First-principles data

We ran PBEsol on platinum (Fm-3m) and found that its mean density of states in a window of roughly ±0.2 eV centred on EF is 1.804 states/eV per atom and its average Fermi velocity is 4.254 10⁵ m/s.
We ran HSE06 on Pd8Bi3P (Cm) and found that its formation energy is -0.5 eV/atom.
When HoAgTe2 (P-42_1m) is calculated with HISS, the magnetization M is 1.0 μ_B/atom.
When HfZrCo2Ni2Zn2 (P-4m2) is calculated with PBEsol, the mean density of states in a window of roughly ±0.4 eV centred on EF is 0.717 states/eV per atom and the energy of mixing ΔE_mix (reference states: ZrCoNiZn and HfCoNiZn, both in space group F-43m) is 0.297 meV atom⁻¹.
When the (11-20) face of Cd3Zn2SSe4 (R3m) (8.3 Å thick film) is calculated with HSE06, the electron affinity χ is 3.9 eV.
When a neutral vacancy on the scandium sublattice (site 1 of 2) in YSc3In2N6 (P2/m) (24-atom supercell, referenced to the pure elements) is calculated with HSE06 (remark: doubtful: it includes the strain energy of another functional's geometry), the formation energy E_f is 11.1 eV.
We ran MS2 on GaAl3N2As2 (P3m1) and found that its mean density of states in a window of roughly ±0.4 eV centred on EF is 0.096 states/eV per atom.
When MgZn4CdHg4Se4Te6 (P1) is calculated with r2SCAN, the computed band gap is 0.6 eV.